First-principles data

| Crystal | Case | Functional | Remark | Result |
|---|---|---|---|---|
| gaseous hexafluoroacetylacetone (enol) (Hhfac) | F atom (bonded to C; F-C 1.34 Å; one of 3 alike), isolated molecule | HSE06 ΔSCF on r²SCAN+rVV10 geometries | - | EB(F 1s) (E_vac = 0, calibrated to one experimental line) 694.55 eV; EB(F 1s) − EB(F 1s, F bonded to H in HF gas) 0.24 eV |
| clean (110) surface of NiAl | F atom (bonded to 2 Al of the surface; one of 2 alike) of reacted NF3 (split into N (on Al and Ni) and 3 × F (on Al)), adsorbed at a surface density of 1.08 × 10¹⁴ per cm² | r²SCAN ΔSCF on r²SCAN+rVV10 geometries | its lab check passed, but had no case like this; other products may be lower | fluorine 1s electron binding energy below the Fermi level after calibration against a single experimental peak 685.11 eV |
| amorphous SiO2 with 2.1 OSiMe3 and 2.1 OH per nm² | F atom (bonded to Si of the surface) of reacted MoF6 (split into CH3F5Mo (with CH3 from the slab, with no bond to the surface) and F (on Si)), adsorbed at a surface density of 0.69 × 10¹⁴ per cm² | PBEsol ΔSCF on r²SCAN+rVV10 geometries | its lab check passed, but had no case like this; one small patch, and a learned potential made the glass; the surface is metastable, as it has a lower form; other products may be lower | EB(F 1s) (adsorbate-free surface E_vac = 0, calibrated to one experimental line) 691.52 eV |
| uncovered, distorted (100) face of TaN in its cubic phase | F atom (bonded to C; one of 6 alike) of intact adsorbed hexafluoroacetylacetone (enol), adsorbed at a surface density of 0.65 × 10¹⁴ per cm² | RPBE ΔSCF on r²SCAN+rVV10 geometries | its lab check passed, but had no case like this; the thin slab distorts; the surface is metastable, as it has a lower form; the slab is probably too thin, so it may be 0.4 eV off | fluorine 1s electron binding energy below the Fermi level after calibration against a single experimental peak 688.25 eV |
| β-Si3N4(0001) with 6.0 NH2 and 6.0 NH per nm² | F atom (bonded to Si; F-Si 1.65 Å; one of 2 alike) of intact adsorbed SiF4, coverage 0.67 per nm² | r²SCAN ΔSCF on r²SCAN+rVV10 geometries | its lab check passed, but had no case like this | EB(F 1s) (adsorbate-free surface E_vac = 0, calibrated to one experimental line) 689.53 eV |
| SiO2-covered Si(001) (model #3) | added F atom (bonded to 1 Si at 1.60 Å; 2.0 Å into the amorphous SiO2 from the interface) at a regular Si-Si bond with added F (charge -1; 0.4 Å into the Si from the interface) in a stack | HSE06 ΔSCF | atoms' shifts narrowly missed their lab check; one small model of the interface; the passivant doesn't stay bonded at the defect; the named bond stays whole, and another breaks | F 1s peak position in binding energy (zero at the Si VBM, one-point experimental calibration) 685.20 eV |
| clean (100) surface of TiN | F atom (bonded to Ti of the surface; one of 2 alike) of reacted F2 (split into 2 × F (on Ti)), adsorbed at a surface density of 0.86 × 10¹⁴ per cm² | r²SCAN ΔSCF on r²SCAN+rVV10 geometries | its lab check passed, but had no case like this; other products may be lower | fluorine 1s electron binding energy below the Fermi level after calibration against a single experimental peak 683.89 eV |
| F-terminated amorphous HfO2 (6.7 F nm⁻²) | surface F atom (bonded to 2 Hf; 1.6 Å below the surface's top heavy atom; one of 7 alike) | r²SCAN ΔSCF on r²SCAN+rVV10 geometries | its lab check passed, but had no case like this; one small patch, and a learned potential made the glass; the surface is metastable, as it has a lower form | EB(F 1s) (E_vac = 0, calibrated to one experimental line) 691.22 eV |
| pristine W(110) | F atom (bonded to W of the surface; one of 2 alike) of reacted SF6 (split into FS (on W) and 5 × F (on W)), adsorbed at a surface density of 0.88 × 10¹⁴ per cm² | PBEsol ΔSCF on r²SCAN+rVV10 geometries | its lab check passed, but had no case like this; other products may be lower | fluorine 1s electron binding energy below the Fermi level after calibration against a single experimental peak 683.65 eV |
| clean (110) surface of RuAl | F atom (bonded to Si, and to Ru of the surface) of intact adsorbed SiF4, adsorbed at a surface density of 1.00 × 10¹⁴ per cm² | PBEsol ΔSCF on r²SCAN+rVV10 geometries | its lab check passed, but had no case like this; partly dissociated, with a bond stretched by over 18%; at best metastable, as a reacted form is lower | fluorine 1s electron binding energy below the Fermi level after calibration against a single experimental peak 685.34 eV |
| bare, unpassivated amorphous InGaZnO4 | F atom (bonded to Mo, and to Ga of the surface) of intact adsorbed MoF6, adsorbed at a surface density of 0.86 × 10¹⁴ per cm² | HSE06 ΔSCF on r²SCAN+rVV10 geometries | its lab check passed, but had no case like this; one small patch, and a learned potential made the glass; partly dissociated, with a bond stretched by over 18%; a bond of the surface opens | EB(F 1s) (adsorbate-free surface E_vac = 0, calibrated to one experimental line) 691.36 eV |
| Ru(0001) with 1 ML of H in fcc sites | F atom (in CHF3, which has no bond to the surface; bonded to C; one of 3 alike) of reacted CF3 (turned into CHF3 (with H from the slab, with no bond to the surface)), adsorbed at a surface density of 0.99 × 10¹⁴ per cm² | PBEsol ΔSCF on r²SCAN+rVV10 geometries | its lab check passed, but had no case like this; other products may be lower | fluorine 1s electron binding energy below the Fermi level after calibration against a single experimental peak 687.52 eV |
| bare Si(100), with buckled dimers (p(2×2)) | F atom (in C4F6, which has no bond to the surface; bonded to C; F-C 1.30 Å; one of 2 alike) of reacted octafluorocyclobutane (split into C4F6 (with no bond to the surface) and 2 × F (on Si)), coverage 0.85 per nm² | r²SCAN ΔSCF on r²SCAN+rVV10 geometries | its lab check passed, but had no case like this; other products may be lower; less sure, as electrons probably drifted into a level that the hole pulls down | EB(F 1s) (adsorbate-free surface E_vac = 0, calibrated to one experimental line) 693.94 eV |
| bare Cu(111) | F atom (bonded to 3 Cu of the surface) of reacted FNO (split into F (on Cu) and NO (on Cu)), coverage 1.14 per nm² | r²SCAN ΔSCF on r²SCAN+rVV10 geometries | its lab check passed, but had no case like this; other products may be lower | fluorine 1s electron binding energy below the Fermi level after calibration against a single experimental peak 683.08 eV |
| F-terminated amorphous Al2O3 (7.2 F nm⁻²) | surface F atom (bonded to 2 Al; level with the surface's top heavy atom; one of 2 alike) | PBEsol ΔSCF on r²SCAN+rVV10 geometries | its lab check passed, but had no case like this; one small patch, and a learned potential made the glass; the surface is metastable, as it has a lower form | EB(F 1s) (E_vac = 0, calibrated to one experimental line) 692.24 eV |
| SiO2 on 4H-SiC(1-100) | added F atom (bonded to 1 Si at 1.59 Å; 1.2 Å into the amorphous SiO2 from the interface) at a Si dangling bond (backed by three C) with added F (charge 0; 0.5 Å into the amorphous SiO2 from the interface) in a stack | HSE06 ΔSCF | atoms' shifts narrowly missed their lab check; one small model of the interface | F 1s BE (vs. 4H-SiC VBM, calibrated to one measured line) 684.08 eV |
| amorphous Al2O3 on amorphous InGaZnO4 | added F atom (bonded to 1 Ga at 1.91 Å and 1 Zn at 2.09 Å with an angle of 115°; 2.3 Å into the amorphous InGaZnO4 from the interface) at an O vacancy with added F (charge +1; 2.3 Å into the amorphous InGaZnO4 from the interface) in a stack | HSE06 ΔSCF | atoms' shifts narrowly missed their lab check; one small model of the interface | binding energy (BE) of fluorine 1s electrons referred to the top of the valence band of amorphous InGaZnO4, calibrated using one measured line 682.97 eV |
| AlN(0001) with 0.75 F per top-layer Al atom | surface F atom (bonded to Al; 0.1 Å below the adsorbate-free surface's top heavy atom; one of 2 alike) beside reacted HCl (split into Cl (on Al) and H (on F)), adsorbed at a surface density of 1.00 × 10¹⁴ per cm² | PBEsol ΔSCF on r²SCAN+rVV10 geometries | its lab check passed, but had no case like this; the slab has an unscreened polarization field; the slab's own field lowers the top's lines by roughly 0.55 eV against the substrate's; other products may be lower | EB(F 1s) (adsorbate-free surface E_vac = 0, calibrated to one experimental line) 690.44 eV |
| clean monoclinic ZrO2(-111) slab | F atom (in F5W; bonded to W, and to Zr of the surface; F-W 2.06 Å, F-surface Zr 2.19 Å) of reacted WF6 (split into F5W (on O and Zr) and F (on Zr)), adsorbed at a surface density of 0.75 × 10¹⁴ per cm² | HSE06 ΔSCF on r²SCAN+rVV10 geometries | its lab check passed, but had no case like this; other products may be lower | EB(F 1s) (adsorbate-free surface E_vac = 0, calibrated to one experimental line) 690.30 eV |
| bare C54-TiSi2(001) | F atom (bonded to C, and to Ti of the surface) of intact adsorbed hexafluoroacetylacetone (enol), coverage 0.64 per nm² | RPBE ΔSCF on r²SCAN+rVV10 geometries | its lab check passed, but had no case like this; the thin slab distorts; the surface is metastable, as it has a lower form | fluorine 1s electron binding energy below the Fermi level after calibration against a single experimental peak 688.17 eV |
| pristine Mo(110) | F atom (bonded to Mo, and to Mo of the surface; F-Mo 1.96 Å, F-surface Mo 2.23 Å; one of 2 alike) of intact adsorbed MoF6, adsorbed at a surface density of 0.89 × 10¹⁴ per cm² | RPBE ΔSCF on r²SCAN+rVV10 geometries | its lab check passed, but had no case like this; at best metastable, as a reacted form is lower | fluorine 1s electron binding energy below the Fermi level after calibration against a single experimental peak 684.89 eV |
| bare Rh(111) | F atom (bonded to 3 Rh of the surface) of reacted SF6 (split into F3S (on Rh) and 3 × F (on Rh)), coverage 1.01 per nm² | r²SCAN ΔSCF on r²SCAN+rVV10 geometries | its lab check passed, but had no case like this; other products may be lower | fluorine 1s electron binding energy below the Fermi level after calibration against a single experimental peak 682.69 eV |
| uncovered (111) face of CoSi2 with a terminal silicon–cobalt–silicon trilayer | F atom (bonded to Si of the surface) of reacted CF3 (split into CF2 (on Co and Si) and F (on Si)), adsorbed at a surface density of 0.91 × 10¹⁴ per cm² | r²SCAN ΔSCF on r²SCAN+rVV10 geometries | its lab check passed, but had no case like this; other products may be lower | fluorine 1s electron binding energy below the Fermi level after calibration against a single experimental peak 684.54 eV |
| hydroxylated wurtzite ZnO(0001) (5.6 bridging OH/nm²) | F atom (in F5W; bonded to W; one of 4 alike) of the adsorbed product of the step O-H* + WF6 → O-WF5* + HF, adsorbed at a surface density of 0.92 × 10¹⁴ per cm² | HSE06 ΔSCF on r²SCAN+rVV10 geometries | its lab check passed, but had no case like this; the slab has an unscreened polarization field; the slab's own field lowers the top's lines by roughly 0.2 eV against the substrate's; the product may have lower forms; less sure, as electrons probably drifted into a level that the hole pulls down | EB(F 1s) (adsorbate-free surface E_vac = 0, calibrated to one experimental line) 687.32 eV |
| 0.25 ML O(fcc)/Ir(111)-(2×2) | F atom (bonded to Ir of the surface; F-surface Ir 1.94 Å) of reacted NF3 (split into NO (with O from the slab, with no bond to the surface) and 3 × F (on Ir)), adsorbed at a surface density of 0.98 × 10¹⁴ per cm² | RPBE ΔSCF on r²SCAN+rVV10 geometries | its lab check passed, but had no case like this; other products may be lower | fluorine 1s electron binding energy below the Fermi level after calibration against a single experimental peak 681.94 eV |
| 4H-SiC(0001) surface with one OH bonded to each topmost Si atom | F atom (bonded to Si of the surface; accepting an H bond from O) of reacted F2 (split into F (on Si) and HF (with H from the slab, with no bond to the surface)), adsorbed at a surface density of 1.02 × 10¹⁴ per cm² | PBEsol ΔSCF on r²SCAN+rVV10 geometries | an idealized termination; other products may be lower | EB(F 1s) (adsorbate-free surface E_vac = 0, calibrated to one experimental line) 690.80 eV |
| bare Ge(100) in the p(2×2) buckled-dimer reconstruction | F atom (bonded to Ge of the surface; one of 2 alike) of reacted F2 (split into 2 × F (on Ge)), adsorbed at a surface density of 0.78 × 10¹⁴ per cm² | PBEsol ΔSCF on r²SCAN+rVV10 geometries | other products may be lower | EB(F 1s) (adsorbate-free surface E_vac = 0, calibrated to one experimental line) 688.73 eV |